Simulation summary

Q: What does r²SCAN give for AgScC2O6 [C2/c]?
A: The mean atoms-in-molecules (AIM) charge on Ag is 0.73 e, the mean atoms-in-molecules (AIM) charge on Sc is 2.21 e, the mean atoms-in-molecules (AIM) charge on C is 2.38 e and the mean atoms-in-molecules (AIM) charge on O is -1.28 e.

Task: estimate the r²SCAN result for Co2NiAl3 [P4/mmm].
Answer: mean atoms-in-molecules (AIM) charge on Co -2.06 e, mean atoms-in-molecules (AIM) charge on Ni -1.80 e and mean atoms-in-molecules (AIM) charge on Al 1.97 e

Task: estimate the r²SCAN result for the Sc-Pt-Cu compound Sc8PtCu2 [C2/m].
Answer: mean atoms-in-molecules (AIM) charge on Sc 1.20 e, mean atoms-in-molecules (AIM) charge on Pt -3.65 e and mean atoms-in-molecules (AIM) charge on Cu -3.00 e

Q: What does r2SCAN+rVV10 give for Li3Sr2HgSb4 (lithium strontium mercury antimonide) [P-4m2]?
A: The mean atoms-in-molecules (AIM) charge on Li is 0.85 e, the mean atoms-in-molecules (AIM) charge on Sr is 1.43 e, the mean atoms-in-molecules (AIM) charge on Hg is -0.36 e and the mean atoms-in-molecules (AIM) charge on Sb is -1.27 e.